Simulation summary

ordered Ge₀.₅Sn₀.₅Pb₃C₃ (R3m, rhombohedral) / DFT-r2SCAN / theoretical density 8.826 g/cc / average nearest-neighbour interatomic distance 2.294 Å / cell length a 3.668 Å / lattice constant c 72.98 Å / average Pb-site bond length (first coordination sphere) 2.282 Å
Ag2Cr2SnS6 (C2/c) / DFT-r2SCAN / theoretical density 4.287 g/cc / average nearest-neighbour interatomic distance 2.383 Å / cell length a 6.213 Å / length of lattice vector b 10.77 Å / lattice constant c 14.72 Å / angle β between the conventional lattice vectors a and c 97.30 °
Sr₄MgSe₅ (I4/mmm, tetragonal) / DFT-HSE06 / theoretical density 4.402 g/cc / average nearest-neighbour interatomic distance 2.951 Å / cell length a 4.368 Å / lattice constant c 30.43 Å / avg. NN distance at the Se site (6 neighbors) 3.074 Å
VPO₅ (C2/c, monoclinic) / DFT-r2SCAN / theoretical density 3.437 g/cc / average nearest-neighbour interatomic distance 1.604 Å / cell length a 7.154 Å / length of lattice vector b 7.166 Å / lattice constant c 6.984 Å / angle β between the conventional lattice vectors a and c 119.1 °
Hg2MgSSe2 (P-3m1) / DFT-PBEsol / theoretical density 7.969 g/cc / average nearest-neighbour interatomic distance 2.740 Å / cell length a 3.930 Å / lattice constant c 9.587 Å / avg. NN distance at the Hg site (6 neighbors) 2.797 Å
In₂Ge₂O₇ (P4₃2₁2, tetragonal) / DFT-r2SCAN / theoretical density 6.077 g/cc / average nearest-neighbour interatomic distance 1.825 Å / cell length a 6.670 Å / lattice constant c 11.96 Å / avg. NN distance at the In site (7 neighbors) 2.251 Å
Sc₃Pd₂Al₄ (P6̄, hexagonal) / DFT-r2SCAN / theoretical density 4.712 g/cc / average nearest-neighbour interatomic distance 2.666 Å / cell length a 7.257 Å / lattice constant c 3.521 Å / average Al-site bond length (first coordination sphere) 2.735 Å
Re₃S₄Se₂ (P3m1, trigonal) / r²SCAN+D3(BJ) / theoretical density 8.005 g/cc / average nearest-neighbour interatomic distance 2.428 Å / cell length a 3.283 Å / lattice constant c 18.77 Å / avg. NN distance at the Re site (6 neighbors) 2.429 Å
CoCuO₄ (I4₁md, tetragonal) / DFT-PBEsol / theoretical density 5.747 g/cc / average nearest-neighbour interatomic distance 1.837 Å / cell length a 6.076 Å / lattice constant c 5.837 Å / avg. NN distance at the Co site (6 neighbors) 1.839 Å
Hf₄Pd₄BiSb₃ (Fmm2, orthorhombic) / r²SCAN+D3(BJ) / theoretical density 10.60 g/cc / average nearest-neighbour interatomic distance 2.740 Å / cell length a 6.073 Å / length of lattice vector b 8.622 Å / lattice constant c 20.52 Å / avg. NN distance at the Pd site (9 neighbors) 2.813 Å
Cr₄NiGaC₂ (P6̄m2, hexagonal) / DFT-r2SCAN / theoretical density 7.075 g/cc / average nearest-neighbour interatomic distance 2.103 Å / cell length a 2.825 Å / lattice constant c 12.24 Å / avg. NN distance at the Cr site (3 neighbors) 1.944 Å
ordered Hf₀.₅Ti₀.₅S₁.₅Se₀.₅ (Cm, monoclinic) / r²SCAN+D3(BJ) / theoretical density 5.173 g/cc / average nearest-neighbour interatomic distance 2.474 Å / cell length a 13.26 Å / length of lattice vector b 3.550 Å / lattice constant c 6.145 Å / angle β between the conventional lattice vectors a and c 116.9 °
NaNCO (R3̄, rhombohedral) / r²SCAN+D3(BJ) / theoretical density 1.575 g/cc / average nearest-neighbour interatomic distance 1.486 Å / cell length a 15.85 Å / lattice constant c 5.672 Å / avg. NN distance at the Na site (2 neighbors) 2.347 Å
La4Pt2Pd2As3P (Cm), Cm order / DFT-PBEsol / theoretical density 9.130 g/cc / average nearest-neighbour interatomic distance 2.679 Å / cell length a 14.93 Å / length of lattice vector b 8.626 Å / lattice constant c 10.93 Å / angle β between the conventional lattice vectors a and c 133.0 °
FeRh₄ZnSn₂ (P4/mmm, tetragonal) / DFT-PBEsol (remark: not the ground state) / theoretical density 10.85 g/cc / average nearest-neighbour interatomic distance 2.681 Å / cell length a 4.172 Å / lattice constant c 6.773 Å / avg. NN distance at the Sn site (8 neighbors) 2.687 Å
SrTiIrAl (F-43m) / DFT-HSE06 / theoretical density 8.203 g/cc / average nearest-neighbour interatomic distance 2.857 Å / cell length a 6.598 Å / avg. NN distance at the Sr site (8 neighbors) 2.857 Å
MgHfTiAg (P4mm, tetragonal) / DFT-r2SCAN / theoretical density 7.738 g/cc / average nearest-neighbour interatomic distance 2.883 Å / cell length a 3.085 Å / lattice constant c 8.082 Å / avg. NN distance at the Ti site (12 neighbors) 3.045 Å
MoN (F4̄3m, cubic) / DFT-r2SCAN / theoretical density 7.340 g/cc / average nearest-neighbour interatomic distance 2.007 Å / cell length a 4.634 Å / shortest interatomic distance involving Mo 2.007 Å; vs expt.: MoN (phase not stated): density 9180 kg/m³
PdSe2F2 (P-1) / rev-vdW-DF2 / theoretical density 5.224 g/cc / average nearest-neighbour interatomic distance 2.106 Å / cell length a 5.448 Å / length of lattice vector b 5.972 Å / lattice constant c 6.516 Å / average Se-site bond length (first coordination sphere) 2.228 Å
ZrIrAl (P-62m) / DFT-PBEsol / theoretical density 10.09 g/cc / average nearest-neighbour interatomic distance 2.649 Å / cell length a 7.087 Å / lattice constant c 3.524 Å / avg. NN distance at the Zr site (15 neighbors) 3.116 Å
Nb₂FeIr (P4/mmm, tetragonal) / DFT-PBEsol / theoretical density 12.15 g/cc / average nearest-neighbour interatomic distance 2.727 Å / cell length a 3.999 Å / lattice constant c 3.709 Å / avg. NN distance at the Nb site (8 neighbors) 2.727 Å
Ta₃MnIr₄ (Cmmm, orthorhombic) / DFT-r2SCAN / theoretical density 18.40 g/cc / average nearest-neighbour interatomic distance 2.691 Å / cell length a 7.496 Å / length of lattice vector b 8.056 Å / lattice constant c 4.084 Å / avg. NN distance at the Ta site (12 neighbors) 2.816 Å
NaCa₂AlSe₄ (I4̄2m, tetragonal) / DFT-PBEsol / theoretical density 3.251 g/cc / average nearest-neighbour interatomic distance 2.579 Å / cell length a 7.049 Å / lattice constant c 9.171 Å / avg. NN distance at the Ca site (4 neighbors) 2.805 Å
rock-salt SrO / DFT-r2SCAN / theoretical density 4.982 g/cc / average nearest-neighbour interatomic distance 2.585 Å / cell length a 5.169 Å / avg. NN distance at the Sr site (6 neighbors) 2.585 Å; vs expt.: density 5.1 g/cm³ (cubic, 298 K), a = 5.15 Å (rock salt)